Computed values

Calculations on rhombohedral InVO3 [#148] with PET-OMat-S (machine-learned potential) yield a shear modulus (Hill average) of 10.49 GPa, a Young's modulus (Hill average) of 25.97 GPa, an elastic constant C11 of 37.91 GPa, an elastic constant C12 of 6.55 GPa, an elastic constant C13 of 6.50 GPa and an elastic constant C33 of 34.02 GPa.